Simulation summary

Compound	Symmetry	System	Theory	Result
AlAgSiTe4	I-4, No. 82	-	r2SCAN	volume per atom 31.1 Å³ per atom
HgMg2Se3	Cmc2_1, No. 36	temperature: 300	r2SCAN	lattice thermal conductivity along the most conductive direction at 300 K (BTE, r2SCAN) 1.83 W/(m K); direction-averaged phonon thermal conductivity of the isotopically pure crystal at 300 K from the Boltzmann transport equation with r2SCAN 1.50 W/(m K); Γ_4ph/Γ_total of heat-carrying phonons at 300 K (r2SCAN, BTE) 29.4 %; mean free path above which phonons carry half of the heat at 300 K (Boltzmann transport, r²SCAN) 54.7 nm; lattice thermal conductivity along the a axis at 300 K from the Boltzmann transport equation with r2SCAN 1.28 W/(m K); r2SCAN lattice thermal conductivity κ_L in the b direction at 300 K from the phonon Boltzmann equation 1.31 W/(m K)
AlZnPSe	R3m, No. 160	-	r²SCAN+rVV10	B_0 79 GPa
CaNi2Zn3	P6/mmm	(21-30) surface, no spin	r2SCAN	surface formation energy 1.36 J/m2
YNaSe2	R-3m, No. 166	-	r2SCAN	total magnetic moment per atom 0.00 μB/atom
Zr2SnN	P63/mmc	(10-12) surface	PBEsol	surface formation energy 1.66 J/m2
Sc6GeS3	C2/m	spin-orbit: if heavy	phonons alone in r²SCAN, at 300 K	phonon-limited electrical resistivity at 300 K 43.42 μΩ·cm; r2SCAN electron mean free path at 300 K, including any spin-orbit correction 4.9 nm
Cu4TiSe4	I-42m	-	r²SCAN+rVV10	shear modulus G 33 GPa; modulus of elasticity 85 GPa
(10-1) In5Cu2Zr4 surface	P2/m, No. 10	-	r2SCAN	work function φ 4.47 eV
CsCuAu2S2	C2/m	-	r²SCAN+rVV10	density 6.65 g/cm^3; formation energy with respect to competing phases 10 meV/atom; cohesive energy 3.64 eV atom⁻¹
RbAsF6	R-3	-	r²SCAN+rVV10	total magnetic moment per atom 0.00 μB/atom
Ta2InBiO8	P-1, No. 2	-	MPB, on r²SCAN with the gap of HSE06	min. pitch of two adjacent waveguides operating at 450 nm 596 nm
InBi3S6	R3m, No. 160	-	HSE06	theoretical direct band gap 1.45 eV
Na2Au2Sn	C2/c	(100) surface	r2SCAN	work function φ 3.38 eV
CuMg2Ba	Cmcm, No. 63	-	r2SCAN	shear modulus G 16 GPa; modulus of elasticity 40 GPa
Al2Ga2Ca	I4/mmm, No. 139	-	r2SCAN	root-mean-square band velocity at E_F 7.35 10⁵ m/s; a-axis plasma frequency 5.16 eV; ω_p,b 5.16 eV; c-axis plasma frequency 3.11 eV